- Nb14ZnSn [P4/mmm], Ta substituting for Nb (site 1 of 5), 1 in 28: DFT (r2SCAN) D(E) averaged from about 0.4 eV below to about 0.4 eV above E_F 1.018 states/eV per atom
- HgCr2Se4 [I41/amd], Au substituting for Hg, 1 in 4: DFT-PBEsol D(E) averaged from about 0.4 eV below to about 0.4 eV above E_F 0.265 states/eV per atom, spin polarisation near the Fermi level 68.24 %, total spin moment m_s of the cell 23.05 μB, largest on-site spin moment 2.881 μB
- RhMo3Nb4 [Pmmm], Hf_Nb center (next to 4 Mo and 4 Rh), 1 in every 16 substituted: rev-vdW-DF2 D(E) averaged from about 0.4 eV below to about 0.4 eV above E_F 0.672 states/eV per atom
- Cu2Fe4Zr3Hf [P1]: hybrid DFT (HSE06) D(E) averaged from about 0.4 eV below to about 0.4 eV above E_F 0.524 states/eV per atom
- Zr4P3S [R-3m]: hybrid DFT (HSE06) D(E) averaged from about 0.4 eV below to about 0.4 eV above E_F 0.353 states/eV per atom
- MnCu4Te4 [I-42m]: DFT (r2SCAN) D(E) averaged from about 0.4 eV below to about 0.4 eV above E_F 0.461 states/eV per atom, spin polarisation near the Fermi level 23.88 %, largest on-site spin moment 4.029 μB
- Cr9Ta4 [R-3m], neutral V_Ta center (16-fold site), 52-atom host supercell: hybrid DFT (HSE06) D(E) averaged from about 0.4 eV below to about 0.4 eV above E_F 0.568 states/eV per atom
- InFe2Hf3 [P4/mmm], neutral Hf_i center, 24-atom host supercell: DFT (LDA) D(E) averaged from about 0.4 eV below to about 0.4 eV above E_F 0.751 states/eV per atom
- full-Heusler GaCo2Fe, Hf_Ga center, doped with 12.5% hafnium: rVV10 D(E) averaged from about 0.4 eV below to about 0.4 eV above E_F 0.529 states/eV per atom, spin polarisation near the Fermi level -15.54 %, total spin moment m_s of the cell 40.8 μB, largest on-site spin moment 2.844 μB
- Mg9Si5 [P63/m], Ga_Si center (site 2 of 3), 1 in every 10 substituted: PBEsol+D3 D(E) averaged from about 0.4 eV below to about 0.4 eV above E_F 0.218 states/eV per atom
- InAg2Zr [Fm-3m]: DFT (r2SCAN) D(E) averaged from about 0.4 eV below to about 0.4 eV above E_F 0.372 states/eV per atom
- Ga6ZrMg [P4/mmm]: BEEF-vdW D(E) averaged from about 0.4 eV below to about 0.4 eV above E_F 0.373 states/eV per atom
- orthorhombic CuGeO3 [Pmma]: DFT (LDA) D(E) averaged from about 0.4 eV below to about 0.4 eV above E_F 0.340 states/eV per atom, spin polarisation near the Fermi level -16.00 %, largest on-site spin moment 0.277 μB
- Ta6MoC7 [C2/m]: TM D(E) averaged from about 0.4 eV below to about 0.4 eV above E_F 0.333 states/eV per atom
- Al2CuNi [Cm]: DFT (r2SCAN) D(E) averaged from about 0.4 eV below to about 0.4 eV above E_F 0.502 states/eV per atom
- NiZrSi [Pnma], neutral Zr_Ni center, 24-atom host supercell: MS-B86bl D(E) averaged from about 0.4 eV below to about 0.4 eV above E_F 0.548 states/eV per atom